First-principles data

When aqueous Ge-Si scission with F⁻ as the etching species (GeH₂(SiH₃)-SiH₃ cluster for SiGe) (no further explicit waters, etchant at 1 mol/L, direct path with no adduct) is calculated with DLPNO-CCSD(T)/CBS//B3LYP-D4 plus ωB97M-V/SMD solvation (remark: this method missed its lab check; with so few waters the separated reactants lie too high, so the etchant seems too reactive), the Gibbs energy of the reactant complex relative to the separated reactants (25 °C) is 17.7 kJ/mol and the Gibbs energy of the product complex relative to the separated reactants (25 °C) is 97.0 kJ/mol.
We ran HSE06 at r2SCAN's lattice on a defect pair of hydrogen in an interstitial position and a nitrogen substitutional on oxygen (Hᵢ–N(O)) in rutile SnO₂ in P4₂/mnm (charge 0, Cs symmetry, local vibrational mode: the 2nd highest of 4, a bend or wag of H across its bond to N) and found that its harmonic wavenumber is 1223 cm-1.
When surface reaction SiH₃CH₃* → CH₃* + SiH₃* over Si-terminated C54-phase TiSi₂(111) pre-covered by 8.8 Br atoms per square nanometre (1.36 nm² cell) is calculated with harmonic transition-state theory on rev-vdW-DF2 (remark: this method missed its lab check on clean surfaces' barriers; the layer has a lower arrangement that the search missed; the surface itself rearranges; the search may have missed a lower arrangement of the layer; may include a further rebuilding of the surface; the layer is metastable; only an estimate, as no saddle converged), the log10 of the reaction probability per collision from the gas (300 °C, if the layer doesn't block it) is -21.8.
When V_O+F near the interface of the HfO₂/SiO₂/Si(001) stack (0.1 Å into the amorphous SiO2 from interface 1, the upper (001) face of Si against SiO2) is calculated with r2SCAN (remark: one site in one model; not checked against measurements), the passivation reaction energy (negative if exothermic) exchanging atoms with F2 molecules (Fermi level at mid-gap of Si) is -3.39 eV and the passivation reaction energy (negative if exothermic) from HF, releasing 1/2 H2 (Fermi level at mid-gap of Si) is -0.58 eV.
We ran TASK on interstitial H near the interface of amorphous SiO2 on β-Ga2O3(-201) (5.2 Å into the β-Ga2O3 from interface 2, bonded to 1 O at charge +1, bonded to 2 Ga at charge -1) (remark: one site in one model; the same calculation in HSE06 missed its lab check) and found that its transition level above valence band of β-Ga2O3 (+1/-1) is 3.26 eV.
When gaseous WCl3(OiPr)2 (name: trichlorodiisopropoxotungsten) is calculated with ωB97M-V//ωB97X-D3(BJ) (remark: not checked against measurements), the adiabatic electron affinity is 2.42 eV.
When an O atom (bonded to 1 In and 4 Zn; to 4 Zn without the defect; 3.46 Å from the defect) at interstitial H (charge +1; as a hydroxyl; nearest metals Zn at 2.3 Å, Zn at 2.3 Å, Zn at 2.6 Å, Zn at 2.6 Å and Zn at 2.7 Å) in amorphous ternary oxide containing indium and zinc in a mole ratio of 1 to 5 is calculated with HSE06 on r2SCAN geometries (remark: such values missed their lab check; a learned potential made the glass; the sign means little, as η is near 1), the quadrupole coupling C_Q of ¹⁷O is 1.02 MHz.
We ran r2SCAN molecular dynamics on the recoil ejection of HfS3 from the surface of monoclinic HfO₂(1̄11) with oxygen replaced by sulfur at 5.3 per nm², starting from the clean surface (kick along the outward normal to the group HfS3 as a whole with ligands that it shared with its neighbours, which has 3 Hf-O and 5 S-Hf bonds to the surface and whose Hf lies 1.44 Å below the highest atom, 1.31 nm² cell at 0 K, one trajectory after a recoil of 17.5 eV, the departing fragment being the kicked atoms with any ligands that hung on them, less any that have broken away) and found that its rise of the departing fragment (at 176.72 fs) is 3.53 Å, its rise of the departing fragment (at 194.71 fs) is 4.18 Å, its rise of the departing fragment (at 223.99 fs) is 4.51 Å and its rise of the departing fragment (at 271.9 fs) is 5.02 Å.